DFT results

| compound | symmetry | functional | remark | result |
|---|---|---|---|---|
| monoclinic Ac$_{4}$CaSe$_{7}$ | #8 | r2SCAN+rVV10 | - | volume 32 Å³/atom |
| hexagonal Rh$_{6}$WV | #187 | r²SCAN | - | mean Bader basin volume (V) 9.2 Å³; mean Bader basin volume (W) 12.9 Å³; mean Bader basin volume (Rh) 14.6 Å³ |
| tetragonal ZrMgSc$_{2}$C | #123 | r²SCAN | - | volume 19 Å³/atom |
| hexagonal Al$_{2}$ZnMg$_{6}$ | #189 | r²SCAN | - | interband ε2 (0.5 eV) 85; interband ε2 (0.75 eV) 57; interband ε2 (1 eV) 50; interband ε2 (1.25 eV) 63; interband ε2 (1.5 eV) 52; interband ε2 (2 eV) 23 |
| hexagonal Al$_{2}$Pt$_{3}$Zr | #194 | r²SCAN | - | volume 16 Å³/atom |
| NaCu2H3S2O10 | C2/m | r²SCAN | - | energy of formation -1.3 eV/atom |
| HfZr2Pd9 | P4/mmm | r²SCAN | - | interband ε2 (3 eV) 21; interband ε2 (5 eV) 8.2 |
| monoclinic FeMnOTe | #11 | r2SCAN + SOC | - | magnetic anisotropy constant 1.55 MJ/m³; magnetic anisotropy energy 0.37 meV per magnetic atom; spin magnetisation 0.19 T |
| tetragonal AlGa$_{3}$Zn$_{4}$Ca$_{2}$ | #115 | r²SCAN | - | absorption of a small sphere in water (400 to 700 nm) 14 μm²/μm³; absorption of a small sphere in water (700 to 1350 nm) 7.7 μm²/μm³ |
| orthorhombic Zn$_{6}$Cu$_{6}$Ca | #71 | r²SCAN | - | mean Bader charge (Ca) 1.38 e; mean Bader charge (Cu) -0.27 e; mean Bader charge (Zn) 0.04 e |
| monoclinic Ga$_{2}$AuSr$_{2}$ | #12 | r²SCAN | - | width of hyperbolic range 0.00 eV; mean interband ε2 from 800 to 2500 nm 32 |
| Ni5Ir4 | I4/mmm | r²SCAN | metallic, and in good metals electrons carry most of the heat | bulk over shear modulus 1.99; longitudinal sound speed 5.25 km/s; transverse sound speed 2.88 km/s; mean sound speed 3.21 km/s; Debye temperature 413 K; minimum lattice thermal conductivity 1.1 W/(m K) |
| triclinic ZnNi$_{7}$Fe$_{4}$ | #2 | r²SCAN | - | site moments (Zn) -0.04 μB |
| C12H11NO3S2 | P-1 | r²SCAN | - | r2SCAN gap without the coupling 1.13 eV |
| orthorhombic Ga$_{9}$Mn$_{2}$Y$_{3}$ | #71 | r²SCAN | - | largest spin moment within a sphere 3.49 μB |
| trigonal SnAgKBr$_{6}$ | #163 | r2SCAN+rVV10 | - | field gradient Vzz (K) -0.34 ×10²¹ V/m²; field gradient's asymmetry (K) 0.00; quadrupole coupling size (K) 0.489 MHz; highest NQR line (K) 0.245 MHz; field gradient Vzz (Ag) 1.63 ×10²¹ V/m²; field gradient's asymmetry (Ag) 0.00 |